free-standing (-111) slab of monoclinic (P21/c) HfO2 with 5 cation layers, with 1 × (O replaced by 2 Cl) on each face per 44 Å² cell / one-shot HSE06 on r2SCAN+rVV10 orbitals and geometries (remark: this method missed its lab check; the k-mesh can miss a band edge) / bulk-referenced ionization potential (average of the two surfaces) 8.79 eV
a-Ga2O3, Ga atom (bonded to 6 O at 1.87 to 2.13 Å), defect-free, quenched sample 4 / r²SCAN (remark: such values missed their lab check; a learned potential made the glass) / ⁷¹Ga quadrupole coupling C_Q (eQV_zz/h) -12.7 MHz / electric-field-gradient (EFG) asymmetry η 0.81
gaseous TaCl2I, name: dichloroiodotantalum / ωB97X-D3(BJ) (remark: a ground state's spin is unsure) / harm. freq. (mode 1/6, ascending) 56 cm-1 / harm. freq. (mode 2/6, ascending) 61 cm-1 / harm. freq. (mode 3/6, ascending) 86 cm-1 / harm. freq. (mode 4/6, ascending) 226 cm-1 / harm. freq. (mode 5/6, ascending) 402 cm-1 / harm. freq. (mode 6/6, ascending) 402 cm-1
the reaction CH3CHCH2* → CH3CHCH* + H* on Mo(110) / r2SCAN+rVV10//rev-vdW-DF2 (remark: the same calculation in rev-vdW-DF2 missed its lab check) / forward activation barrier from the adsorbed reactant 0.43 eV / transition-state energy relative to the gas-phase reactant -1.54 eV
CH2C(CH2)NCH adsorbed on Si-terminated CoSi2(111) / rev-vdW-DF2 (remark: this method missed its lab check) / E_form (ref. CH4(g), NH3(g), H2(g)) 4.67 eV
β-phase Ga2O3 (C2/m) at a doping level of 1.6×10²¹ cm⁻³ (H substituting for 2.78% of the O atoms), periodic array of neutral dopants, site beside 3 Ga (1 of them tetrahedral), at the undoped r2SCAN lattice, site symmetry m, no spin-orbit coupling / TASK on r2SCAN geometries (remark: not checked against measurements; another form is close in energy, and other methods may prefer it) / free electrons per dopant 1
ditantalum silicide (I4/mcm), vacant Ta site (Va(Ta)) / GGA-PBEsol (remark: the same calculation in r2SCAN missed its lab check on diffusion in compounds) / defect formation energy (effective), E_f^eff, for the on-stoichiometry crystal at 300 °C 2.80 eV
bare Ru(0001) slab, reaction Hf(NMe2)4 → C8H23HfN4* + H* (by C-H scission; Hf(NMe2)4 = tetrakis(dimethylamido)hafnium) at a full inhibitor layer of N,N-dimethylaniline (bound by PhNMe2 → C8H10N* + ½ H2; 1.9 per nm²), less one molecule per cell,, 1.57 nm² cell, gas at 10 Pa / transition-state theory on optB88-vdW//r2SCAN+rVV10 (remark: not checked against measurements; with estimated vibrations) / Arrhenius activation energy of the reaction from the adsorbed state at 250 °C 0.46 eV / log10 k_fwd (k_fwd in s⁻¹, adsorbed reactant) at 250 °C 8.7 / log kb (base 10, backward reaction, s⁻¹) at 250 °C 7.1 / log10 γ (γ = reaction probability per collision) at 250 °C 0.0
gas-phase reaction SiCl3(NMe2) → SiCl2(NMe2) + Cl / r2SCAN-D4//PBE0-D3(BJ) / BDE_298 446.2 kJ/mol
the gas-phase dissociative ionization e⁻ + Rh(OAc)2 → Rh(OAc) + OAc⁺ (rearranged) + 2 e⁻ / r2SCAN-D4//ωB97X-D3(BJ) (remark: not checked against measurements) / Eth (thermochemical, 0 K) 12.03 eV
the gas-phase oxidative addition Ru(C2H5)Cp(CO) + HI → RuH(C2H5)CpI(CO) / transition-state theory with Eckart tunneling on PBE0-D3(BJ)//ωB97X-D3(BJ) (remark: the same calculation in ωB97M-V missed its lab check on rates; may be far slower at low pressure) / log10 k_HPL at 100 °C (k in cm³/molecule/s) -15.3 / log10 k_HPL at 200 °C (k in cm³/molecule/s) -14.8 / log10 k_HPL at 300 °C (k in cm³/molecule/s) -14.5 / log10 k_HPL at 400 °C (k in cm³/molecule/s) -14.2
the gas-phase dissociative ionization e⁻ + AlMe2(NH2) → AlMe2 + NH2⁺ + 2 e⁻ / ωB97M-V//ωB97X-D3(BJ) (remark: not checked against measurements) / Eth (thermochemical, 0 K) 15.88 eV
the gas-phase reaction Bi(OH) → Bi + OH / a collision-limit estimate on ωB97M-V//PBE0-D3(BJ) (remark: not checked against measurements) / upper-limit estimate of log10(k∞ / s⁻¹) at T = 200 °C -14.0 / upper-limit estimate of log10(k∞ / s⁻¹) at T = 300 °C -8.9 / upper-limit estimate of log10(k∞ / s⁻¹) at T = 400 °C -5.3
magnesia, O interstitial (O(i)), charge -1, spin 1/2, about D3d symmetry / PBEsol on HSE06 geometries (remark: this charge is never the stable one) / integrated spin density summed over all Mg sites 0.01 electrons / integrated spin density summed over all O sites 0.99 electrons
wurtzite GaN (P63mc), B on Ga's site next to F on N's site, charge 0 / r²SCAN / average Bader charge of 3 N atoms 1.9 Å from the defect center -1.75 e / average Bader charge of 3 Ga atoms 2.9 Å from the defect center 1.28 e / average Bader charge of 5 Ga atoms 3.1 Å from the defect center 1.60 e / average Bader charge of 3 Ga atoms 3.5 Å from the defect center 1.61 e / net Bader charge of one nitrogen atom located 3.7 Å from the centre of the defect -1.62 e
an O vacancy near the interface of Si4O5N2 on Si(001), 2.7 Å into the amorphous Si4O5N2 from interface 2, at a site bonded to 2 Si / r²SCAN (remark: one site in one model; one charge is only metastable; the same calculation in HSE06 missed its lab check) / thermodynamic transition level ε(+1/0) relative to the Si valence band maximum -0.78 eV
cristobalite-like germanium(IV) selenide (I-42d), H replacing Se (H(Se)) / DD-RSH-CAM (remark: this method missed its lab check) / max. stable charge state q 1 e / q_min (lowest stable charge state) -1 e
the aqueous cleavage of the Ga-O bond of Ga(OH)2(H2O)-OSn(OH)3 (a cluster model of an oxide of In, Ga, Zn or Sn, such as IGZO or ITO) by HF with H3O⁺, 3 further explicit waters, etchant at 1 mol/L, its parts already together, a path on which the metal first binds the new group / ωB97M-V/SMD//B3LYP-D4 (remark: this method missed its lab check; includes the metal's uptake of water; the metal may hold too few waters; forms with a further bridge, which can be much lower, were left out) / electronic energy change on forming the reactant complex from the isolated reactants -139.8 kJ/mol / ΔE_elec of TS1 (Ga–F formation, H transfer) vs. separated reactants -123.2 kJ/mol / reaction intermediate electronic energy (bond not yet cleaved, incoming non-water group coordinated to the metal, zero at infinitely separated reactants) -186.8 kJ/mol / electronic energy of TS2 (Ga-O bond cleavage) relative to the separated reactants -154.3 kJ/mol / relative electronic energy of the product complex (separated reactants set to zero) -156.1 kJ/mol
a-SiO2 surface with OH coverage of 4.1 nm⁻², etch step (*O)2SiF2 + H(g) → (*O)SiF2• + *OH (H• breaking the Si-O back bond, from the O side; once the site has reacted with 1 HF), at a site with one Si that starts bonded to F at 1.57, F at 1.58, O at 1.60 and O at 1.61 Å, whose 1.61 Å bond breaks, 1.45 nm² cell / r2SCAN+rVV10 (remark: not checked against measurements; one patch of a glass that a learned potential made; one site of one small amorphous model; the surface is metastable, as it has a lower form) / ΔE_ads prior to reaction (< 0 when bound) -0.05 eV / E(product) − E(separated reactants) 0.35 eV
reaction 31 Mo(s) + Mo(PhEt)2(g) → 16 Mo2C(s) + 10 H2(g), PhEt: ethylbenzene / r2SCAN+rVV10//rev-vdW-DF2 (remark: this method missed its lab check, putting depositions too far uphill) / ΔEel for the reaction -7.02 eV / Gibbs free energy change at 200 °C for gaseous reactants and products each at 1 bar -14.62 eV / Gibbs free energy change at 300 °C for gaseous reactants and products each at 1 bar -15.66 eV / Gibbs free energy change at 400 °C for gaseous reactants and products each at 1 bar -16.75 eV
bare W(110) slab, reaction Ru(dmpd)2 → C14H21Ru* + H* (by C-H scission; Ru(dmpd)2 = bis(2,4-dimethylpentadienyl)ruthenium), 1.13 nm² cell, gas at 10 Pa / transition-state theory on r2SCAN+rVV10 (remark: this method missed its lab check on sticking probabilities; crowded by its periodic images) / log kb (base 10, backward reaction, s⁻¹) at 250 °C 2.2 / log10 γ (γ = reaction probability per collision) at 250 °C 0.0
hydrogen interstitial (H_i) in amorphous InGaZnO4, charge -1, as a hydroxyl whose O is bonded to Ga at 2.00 Å, Zn at 2.04 Å, In at 2.31 Å, with the next O 1.9 Å from H / r²SCAN (remark: a learned potential made the glass; this method's wavenumbers just missed their lab check) / calculated harmonic O-H stretch frequency 3519 cm-1 / O–H bond length 0.972 Å / Bader charge on H 0.56 e
rutile magnesium difluoride (P4_2/mnm), N replacing F (N(F)), in the growth that favours it most, with chemical potentials relative to the elements of -1.03 eV for N and -5.29 eV for F / r2SCAN with HSE06 band edges (remark: an unsure finite-size correction; not checked against measurements) / energy of formation for net charge +3 with the electron chemical potential at the VBM -2.17 eV
gas-phase ligand exchange MoH2Cp2 + Zn(C2H5)2 → MoH(C2H5)Cp2 + ZnH(C2H5) / r2SCAN-D4//ωB97X-D3(BJ) (remark: not checked against measurements; part of the path wasn't followed, so the barrier may be higher) / enthalpy of the singlet transition state relative to the separated reactants at 298 K 138.0 kJ/mol